Calculated properties

DFT-r2SCAN predicts that orthorhombic CsBa7Ni9Ru3Zn4GeAs15 (space group Pmm2, No. 25) has a bulk modulus of 60 GPa.
r²SCAN+U predicts that cubic Y2Ni2O7 (space group Fd-3m, No. 227) has a bulk modulus of 207 GPa.
r²SCAN+rVV10 predicts that orthorhombic In3SbSe3 (space group Pnma, No. 62) has a bulk modulus of 31 GPa.
DFT-r2SCAN gives cubic MnFeNiSi (space group F-43m, No. 216) a bulk modulus of 218 GPa.